Simulation summary

* Ni₂CaGe₂ (I4/mmm): phonons alone in PBEsol, at 300 K mean free path of electrons at 300 K 6.2 nm
* TiPd5Si (P4/mmm): phonons alone in PBEsol, at 300 K mean free path of electrons at 300 K 16.3 nm